Simulation summary

A neutral Te antisite on the Hg site in HgNaKTe₂ in I4̄m2 (25-atom cell, from the pure elements) was studied in r2SCAN+D4, where its formation enthalpy equals 0.98 eV. Within LDA, a neutral Au-on-In antisite (site 2 of 3) in Pd4AuIn3 in P4/mmm (32-atom cell, from the pure elements) (remark: doubtful: it includes the strain energy of another functional's geometry) is found to have a formation enthalpy of 0.88 eV. Ca₄As₂BrI in R3̄m was studied in PET-OMat-S (machine-learned potential), where its volume per atom equals 30.2 Å^3/atom. CuAgLaGe₂ in I4̄m2 was studied in r²SCAN, where its ΔEf equals -0.52 eV atom⁻¹. Within LDA, Ba2Al in C2/m (remark: doubtful: it includes the strain energy of another functional's geometry) is found to have a ΔEf of -0.05 eV atom⁻¹. Mg2LaNi9 in R-3m was studied in r²SCAN, where its density of electronic states g(E) within roughly 0.4 eV on either side of the Fermi level equals 0.901 states/eV per atom, its degree of spin polarisation around EF equals -44.20 % and its maximum site-projected spin moment equals 0.433 μ_B. Ba3AsPS8 in P3m1 was studied in r²SCAN, where its me* equals 0.43 m₀. Within r²SCAN, TiZrN₂ in P3̄m1 is found to have a density of electronic states g(E) within roughly 0.4 eV on either side of the Fermi level of 0.365 states/eV per atom. Within BEEF-vdW, Sn replacing Al in AlTi₃C in R3̄m (1 in 7) is found to have a density of electronic states g(E) within roughly 0.4 eV on either side of the Fermi level of 0.757 states/eV per atom. A (0001) slab of Pd (palladium) in R3̄m (4.5 Å film) was studied in HSEsol, where its E_vac − EF equals 5.32 eV. When Pd (Fm-3m) is measured, the work function is 4.99 eV (value at 0 K, vacuum thermionic emission). A neutral Ga vacancy in GaInS₂ in I4/mcm (32-atom cell, from the pure elements) was studied in PET-OMat-S (machine-learned potential), where its formation enthalpy equals 3.10 eV. SnSi₂Ge₃(010) in Cmc2₁ (10.5 Å film, hydrogen-capped) was studied in HSE12s (remark: doubtful: this k-mesh is coarse for a metal), where its ionization energy equals 4.08 eV. Within LDA, a neutral S vacancy in MgBaS₂O₈ in R3̄ (48-atom cell) is found to have a computed largest spacing between adjacent energy levels near the Fermi level of 3.328 eV and a computed gap between the highest occupied and lowest unoccupied levels of 1.728 eV. AlIn₂NAs₂(100) in I4̄m2 (4.0 Å film) was studied in HSE, where its computed smallest valence-to-conduction band gap at the same k-point equals 1.227 eV. In₂PSb(010) in P2₁/m (8.3 Å film) was studied in WC, where its E_vac − EF equals 4.40 eV. Within BEEF-vdW, Cd replacing Pd (site 1 of 2) in CuPd₂Mg in I4/mmm (1 in 16) is found to have a density of electronic states g(E) within roughly 0.4 eV on either side of the Fermi level of 0.272 states/eV per atom.